tetragonal perovskite barium plumbate, O-site F (6-fold site), doped with 16.7% fluorine; PBEsol; a-axis lattice constant: 6.047 angstrom; unit-cell edge length c: 9.076 angstrom; mean dopant-site bond length (CN = 2): 2.389 angstrom; relative change in volume per atom: 6.074 %
ZrMoS4 in P-6m2, #187, S-site Cl (next to 3 Zr), 1-in-16 doping, with -1.6% equibiaxial strain parallel to (0001); PBE+D3(BJ); a-axis lattice constant: 3.284 angstrom; unit-cell edge length c: 12.16 angstrom; mean dopant-site bond length (CN = 3): 2.604 angstrom; relative change in volume per atom: 0.593 %
SrAs in P-62m, #189; PBEsol; a-axis lattice constant: 8.247 angstrom; unit-cell edge length c: 6.112 angstrom; mass density: 4.499 g/cm^3; mean nearest-neighbour (NN) spacing: 2.846 angstrom; minimum distance between any two atoms: 2.507 angstrom
Ti3MoAl8 in Imm2, #44; PBEsol; a-axis lattice constant: 3.898 angstrom; b-axis length: 3.920 angstrom; unit-cell edge length c: 24.07 angstrom